First-principles data

Crystal; Space group; Theory; Energy difference ΔE with respect to the I4/mmm phase [meV per atom]
gallium selenide; No. 194; RPA@r2SCAN; 181.3
tin selenide; No. 216; PBEsol; 277.8